First-principles data

Within r2SCAN, CuAlSi in P6_3/mmc is found to have a transport spin polarization (negative if minority spins dominate) of 0.00 %, a ħω_p (minimum over directions) of 9.71 eV, a ħω_p (largest principal component) of 9.78 eV, a ρλ product of 6.0 10⁻¹⁶ Ω m², a best-axis ρλ product of 5.9 10⁻¹⁶ Ω m² and a worst-axis ρλ product of 6.2 10⁻¹⁶ Ω m².
Within r2SCAN+rVV10, PdIn in P6/mmm is found to have a transport spin polarization (negative if minority spins dominate) of 0.00 %, an RMS Fermi velocity v_F,rms of 7.80 10⁵ m/s, a ħω_p (minimum over directions) of 3.49 eV, a ρλ product of 13.8 10⁻¹⁶ Ω m², a best-axis ρλ product of 6.8 10⁻¹⁶ Ω m² and a worst-axis ρλ product of 28.0 10⁻¹⁶ Ω m².
TlSb2O6 in P-31m was studied in r2SCAN+rVV10, where its transport spin polarization (negative if minority spins dominate) equals 0.00 %, its RMS Fermi velocity v_F,rms equals 3.64 10⁵ m/s, its ħω_p (minimum over directions) equals 2.41 eV, its ρλ product equals 28.2 10⁻¹⁶ Ω m², its best-axis ρλ product equals 21.7 10⁻¹⁶ Ω m² and its worst-axis ρλ product equals 33.1 10⁻¹⁶ Ω m².
HfTaC2 in P4/mmm was studied in r2SCAN, where its transport spin polarization (negative if minority spins dominate) equals 0.00 %, its ħω_p (minimum over directions) equals 6.44 eV, its ħω_p (largest principal component) equals 6.97 eV, its ρλ product equals 10.0 10⁻¹⁶ Ω m², its best-axis ρλ product equals 9.2 10⁻¹⁶ Ω m² and its worst-axis ρλ product equals 10.5 10⁻¹⁶ Ω m².